Computed values

Q: What does r2SCAN give for a Zn atom (bonded to 4 O; 3.78 Å from the defect) at an O vacancy holding one H (charge +1; as H on metal; the missing O was bonded to 2 In and 2 Zn; nearest metals Zn at 1.7 Å, In at 2.5 Å, In at 2.7 Å, Zn at 2.8 Å and Ga at 3.1 Å) in a-InGaZnO (In:Ga:Zn = 5:1:3) (remark: such values missed their lab check; a learned potential made the glass; includes a lasting rearrangement of the glass)?
A: The quadrupole coupling C_Q of ⁶⁷Zn is 14.0 MHz and the field-gradient asymmetry η is 0.47.

Q: What does r2SCAN give for Ru substituting for Sc at the Σ5 (210)[001] symmetric tilt grain boundary in L12 Al3Sc (most stable site, one solute atom per 1.12 nm²)?
A: The shortest Ru-Al distance from the solute is 2.46 Å and the Voronoi volume of the Ru solute is 15.3 Å³.

Q: What does scalar-relativistic LDA give for a neutral Cr atom interacting with a neutral Zn atom in vacuum (lowest electronic state found, relative to the separated-atom limit) (remark: not checked against measurements)?
A: The interaction energy (2 Å apart) is 0.496 eV, the interaction energy (2.2 Å apart) is -0.321 eV and the interaction energy (2.4 Å apart) is -0.611 eV.

Task: estimate the ωB97X-D3(BJ) result for gaseous Sn(NMe2)4⁻ (doublet, anion of: tetrakis(dimethylamido)tin (TDMASn)).
Answer: shortest Sn-N distance (center to ligand) 2.069 Å, longest Sn-N distance (center to ligand) 2.199 Å, smallest N-Sn-N angle 91 degrees and largest N-Sn-N angle 166 degrees

Q: What does CCSD(T)//ωB97X-D3(BJ) give for the gas-phase silylation Ni(CH2CHCH2)Cp + SiH4 → Ni(SiH3)Cp + CH3CHCH2 (remark: not checked against measurements; a large T1 diagnostic)?
A: The reaction enthalpy at 298 K is 134.2 kJ/mol.

Task: estimate the TASK on r2SCAN geometries result for InGaZnO4:Nb (R3m, 11.1% substitution on the Zn site, [Nb] = 1.4×10²¹ cm⁻³) (crystalline, separate Ga and Zn layers, periodic dopants (q = 0), undoped r2SCAN cell, w/o SOC) (remark: not checked against measurements).
Answer: shift on doping of the lowest level into which the valence band edge splits (majority spin) -0.208 eV, spectral weight of the lowest level into which the valence band edge splits (majority spin) 72 %, shift on doping of the second-lowest level into which the valence band edge splits (majority spin) 5.695 eV and spectral weight of the second-lowest level into which the valence band edge splits (majority spin) 8 %

Task: estimate the r2SCAN with semicore states result for a Ga atom (bonded to 5 O at 1.84 to 2.06 Å) in non-crystalline Ga2O3 (undefected host, quenched structure no. 1) (remark: such values missed their lab check; a learned potential made the glass).
Answer: quadrupole coupling C_Q of ⁷¹Ga 15.3 MHz

Task: estimate the ωB97X-D3(BJ) result for the transition state of the gas-phase oxidative addition Ru(CO)4 + CH3CH2I → Ru(C2H5)I(CO)4 (singlet path).
Answer: magnitude of the imaginary frequency 531 cm-1 and total Hirshfeld charge on the first reactant's atoms -0.02 e

Task: estimate the PBEsol result for orthorhombic Ti3Pt5 (#72) (r²SCAN meta-GGA geometry, axes labelled b, c, a from longest to shortest).
Answer: product ρλ of resistivity and mean free path (constant mean free path, along a) 16.9 ×10⁻¹⁶ Ω m², product ρλ of resistivity and mean free path (constant mean free path, along b) 29.3 ×10⁻¹⁶ Ω m², product ρλ of resistivity and mean free path (constant mean free path, along c) 20.1 ×10⁻¹⁶ Ω m² and product ρλ of resistivity and mean free path (constant mean free path, from the conductivity's mean over directions) 21.0 ×10⁻¹⁶ Ω m²

Task: estimate the PBEsol on r2SCAN geometries result for Ir on Mo's site at the coherent twin boundary on (112) in Mo (Im-3m) (remark: not checked against measurements).
Answer: segregation energy (on the site nearest the fault plane, negative if bound) -0.557 eV and segregation energy (on the lowest site near the fault, negative if bound) -0.579 eV

Q: What does r2SCAN ΔSCF on r2SCAN+rVV10 geometries give for a C atom (bonded to H and 2 C; one of 2 alike) of intact adsorbed thiophene on uncovered (111) face of copper (1.14 nm⁻² coverage) (remark: its lab check passed, but had no case like this)?
A: The core-level C 1s binding energy (from the Fermi level, calibrated to one measured line) is 284.68 eV.

Q: What does transition-state theory on rev-vdW-DF2//r2SCAN+rVV10 give for the reaction Ru(C6H6)(chd) → Ru(C6H6)* + chd (with further changes of bonds; Ru(C6H6)(chd) = (benzene)(1,3-cyclohexadiene)ruthenium) on a-Al2O3 (7.2 OH/nm²) (1.11 nm² supercell, gas pressure 10 Pa) (remark: this method missed its lab check on sticking probabilities; a lower path may exist; crowded by its periodic images; includes a surface proton's move; one patch of a glass that a learned potential made; other bonds change too; the slab has a lower form; with estimated vibrations)?
A: The log10 of the net rate per site in s⁻¹, ignoring competing reactions (150 °C) is -17.7, the log10 of the net rate per site in s⁻¹, ignoring competing reactions (250 °C) is -14.8, the log10 of the net rate per site in s⁻¹, ignoring competing reactions (350 °C) is -12.8 and the log10 of the net rate per site in s⁻¹, ignoring competing reactions (450 °C) is -11.3.

Q: What does HSE06 give for a W–vacancy defect pair (W_{In}–V_{In}) in monoclinic indium gallium zinc oxide (InGaZnO4) (#10) (cation-ordered phase, lowest-total-energy configuration at each defect charge) (remark: the supercell may bias an open shell's anisotropy; not checked against measurements)?
A: The transition level above the valence band top at a hydrostatic volume change of -1.5% (0/-1) is 2.912 eV, the transition level above the valence band top at -2% biaxial strain in the (001) plane (0/-1) is 3.145 eV, the transition level above the valence band top at -1% strain under uniaxial stress along [100] (0/-1) is 2.984 eV and the transition level above the valence band top at +1% strain under uniaxial stress along [100] (0/-1) is 2.935 eV.

Task: estimate the r2SCAN+rVV10 result for zinc-blende GaN co-doped with 8.33% Mg on the cation sublattice and 8.33% O on the anion sublattice (zero pressure, one Ga44Mg4N44O4 SQS).
Answer: volume per cation site 22.79 Å³

Task: estimate the r2SCAN+rVV10//rev-vdW-DF2 result for Ru–CH3C(CH)C(CH2)CH3 bond cleavage in adsorbed Ru(CH3C(CH)C(CH2)CH3) on Ru(0001), with both fragments staying adsorbed (remark: this method puts whole depositions too far uphill).
Answer: reaction energy (each species adsorbed separately) -0.39 eV

Task: estimate the r2SCAN+rVV10 result for the removal of one surface atom as Ru(g) on initially bare RuAl(110), after adsorbing 1.0 O per nm² (1.00 nm² cell) (remark: not checked against measurements; an upper bound; r2SCAN+rVV10's magnetism here may be an artefact).
Answer: removal energy (at the easiest site found, with any ligands taken from the surface) 7.56 eV

Q: What does ωB97M-V//r2SCAN+rVV10 give for the ligand transfer F* + SiCl4 → Cl* + SiFCl3, which hands Cl to a top Hf atom (originally bonded to 6 F) on HfOF2 in the amorphous phase (lateral cell area of 1.39 nm²) (remark: r2SCAN+rVV10 missed its lab check on barriers; a higher saddle may lie on the way; one site of one small amorphous model)?
A: The activation barrier (from the adsorbed state) is 1.07 eV, the transition-state energy (relative to the separated reactants) is 0.36 eV, the reverse barrier (from the adsorbed products) is 0.93 eV and the overall barrier (largest rise from any state to a later one, desorption included) is 1.07 eV.

Q: What does r2SCAN + Boltzmann transport with a constant mean free path give for Mo2CoB2 (Immm) (r2SCAN structure, axes a < b < c) (remark: this method missed its lab check)?
A: The apparent carrier density from the size of the mean Hall coefficient at 295 K is 9.34 ×10²² cm⁻³ and the Hall mobility at 295 K per nm of mean free path is 0.637 cm²/(V s).

Q: What does RPBE//rev-vdW-DF2 give for dissociation of adsorbed CH2NH into CH2N* and H* on Al-terminated Al3Ti(110)?
A: The activation barrier from the adsorbed reactant is 0.84 eV and the energy of the transition state relative to the gas-phase reactant is 0.03 eV.

Q: What does r2SCAN give for interstitial H in β-Si3N4 (P63/m) (net spin 1 μB at charge 0 and 0 μB at charge -1, in a metastable form at charge -1) (remark: one charge is never the lowest (negative U); one vibration describes it poorly; such barriers missed their lab check, and real ones can be far lower)?
A: The Marcus capture barrier (hole capture at charge -1) is 0.04 eV.

Task: estimate the RPBE ΔSCF on r2SCAN+rVV10 geometries result for a Cl atom (bonded to Ti; Cl-Ti 2.24 Å) of intact adsorbed TiCl4 on bare CoSi2(111), ending in a Si-Co-Si trilayer (coverage 0.91 per nm²) (remark: its lab check passed, but had no case like this; at best metastable, as a reacted form is lower).
Answer: core-level Cl 2p3/2 binding energy (from the Fermi level, calibrated to one measured line) 197.91 eV

Task: estimate the HSE06 on r2SCAN geometries result for an In atom (bonded to 6 O; 3.44 Å from the defect) at interstitial H (charge -1; as H on metal; nearest metals In at 1.8 Å, Ga at 1.8 Å, In at 3.1 Å, Ga at 3.1 Å and In at 3.4 Å) in amorphous In-Ga-Zn oxide (In:Ga:Zn = 3:1:1) (remark: such values missed their lab check, which had only other elements; a learned potential made the glass; usually not the lowest form at this charge).
Answer: quadrupole coupling C_Q of ¹¹⁵In -151 MHz

Task: estimate the PBEsol result for an adsorbed copper cluster of 6 atoms on clean α-MoO3(010) (non-reacted adsorption configuration) (remark: the same calculation in r2SCAN+rVV10 missed its lab check; may include a change of the surface itself).
Answer: energy of the heaped or upright form less the flat-lying form 0.16 eV

Q: What does CCSD(T)//ωB97X-D3(BJ) give for the gas-phase dissociative electron attachment e⁻ + GaH2(NH3) → GaH(NH3) + H⁻ (remark: not checked against measurements)?
A: The thermochemical threshold energy at 0 K is 1.25 eV.

Q: What does r2SCAN give for polar orthorhombic (Pca21) ZrO2 with Ce on 3.12% of the cation sites (stress-free, one quasi-random Zr31CeO64 cell, uniform polarization reversal with oxygen crossing the cation planes, through Pbcm) (remark: the same calculation in r2SCAN+rVV10 missed its lab check; real films switch at far lower fields)?
A: The intrinsic coercive field from the path's steepest slope (forward) is 14.3 MV/cm and the intrinsic coercive field from the path's steepest slope (backward) is 14.3 MV/cm.

Task: estimate the CCSD(T)//ωB97X-D3(BJ) result for electron-impact ion-pair formation from gas-phase GeHBr2 giving GeHBr⁺ and Br⁻ (remark: not checked against measurements).
Answer: thermochemical threshold energy at 0 K 7.93 eV

Q: What does r2SCAN give for an O atom (bonded to 2 Ga and 1 Zn; 2.89 Å from the defect) at an O vacancy holding two H (charge 0; as two H on metals; the missing O was bonded to 1 Ga and 3 Zn; nearest metals Zn at 2.0 Å, Zn at 2.1 Å, Ga at 2.6 Å, Zn at 2.8 Å and Zn at 3.3 Å) in a-InGaZnO (In:Ga:Zn = 1:3:6) (remark: such values missed their lab check; a learned potential made the glass)?
A: The quadrupole coupling C_Q of ¹⁷O is 5.61 MHz and the field-gradient asymmetry η is 0.75.

Task: estimate the RPBE on rescaled r2SCAN geometries result for a free-standing 0.44 nm thick (111) film of Rh (Fm-3m) (2 atomic layers) (remark: the relaxation wasn't fully converged).
Answer: largest atomic magnetic moment 0.00 μB

Task: estimate the r2SCAN-D4//PBE0-D3(BJ) result for the gas-phase reaction SiMe3(NMe2) + H2O → SiMe3(OH) + HNMe2 (remark: not checked against measurements; the barrier from the reactants' complex may be much higher).
Answer: activation enthalpy at 298 K (one step, from separated reactants) 70.0 kJ/mol

Task: estimate the LDA result for Sc-doped, O-deficient Pca2_1 Hf0.5Zr0.5O2 with Sc on 6.25% of cation sites and O vacancies on 1.56% (charge-compensating) plus 3.12% (uncompensated) of the O sites (fully relaxed, one Hf15Zr15Sc2O61 SQS, uniform switching through the tetragonal P4_2/nmc structure) (remark: not checked against measurements).
Answer: switching barrier 43.1 meV per formula unit, energy of the reversed state relative to the start, with the dopants left in place 11.5 meV per formula unit and spontaneous polarization (half the charge switched along c) 52.7 μC/cm²

Task: estimate the transition-state theory on rev-vdW-DF2//r2SCAN+rVV10 result for the reaction MoO2Cl* + H2 → (MoO2Cl·H2)* (with its H-H bond parted) on hydroxylated monoclinic ZrO2(-111), with 4.5 bridging OH per nm², carrying the product of O-H* + MoO2Cl2 → O-MoO2Cl* + HCl (1.33 nm² supercell, gas pressure 10 Pa) (remark: not checked against measurements; the precursor's own reaction is doubtful; with estimated vibrations).
Answer: log10 of the rate constant of the reaction from the adsorbed state in s⁻¹ (250 °C) -6.4

Q: What does PBE0-D3(BJ)/SMD//B3LYP-D4 with no outer waters give for the aqueous conversion of [Co(C3H2O4)(OH)(H2O)3]⁻ (octahedral, quartet, ligand bound by 2 carboxyl O) to [Co(C3H2O4)(OH)(H2O)]⁻ (tetrahedral, quartet, ligand bound by 2 carboxyl O) (balanced by liquid water; ligand, in any protonation state: malonate) (remark: not checked against measurements)?
A: The standard Gibbs energy change at 25 °C is -20.2 kJ/mol.